Calculated properties

Within r²SCAN+U, Yb4CeO5 [No. 166] (remark: the magnetic order is undecided) is found to have a total magnetic moment per atom of 0.12 μ_B/atom.
Th2CO2 [P-3m1] was studied in r2SCAN meta-GGA, where its total magnetic moment per atom equals 0.00 μ_B/atom.
Within HSE06+D3, 4H-CdI2 [No. 186] is found to have a total magnetic moment per atom of 0.00 μ_B/atom.
GdNaF4 [No. 143] was studied in r2SCAN meta-GGA (remark: the magnetic order is undecided), where its total magnetic moment per atom equals 1.17 μ_B/atom.